First-principles data

Task: estimate the r2SCAN+D4 result for r-boron nitride.
Answer: bulk modulus 143 GPa
Experiment gives BN (R3m) a bulk modulus of 33.4 GPa (rhombohedral, energy-dispersive XRD).

Q: What does DFT (r2SCAN) give for the Ac-Sn compound AcSn$_3$ (space group #194)?
A: The bulk modulus is 51 GPa.

Task: estimate the DFT (r2SCAN) result for Ir2Au2Be3 (space group I4/mmm).
Answer: bulk modulus 195 GPa

Q: What does r2SCAN+rVV10 give for Zn$_6$In$_5$GaAs$_6$Te$_6$ (space group #25)?
A: The bulk modulus is 57 GPa.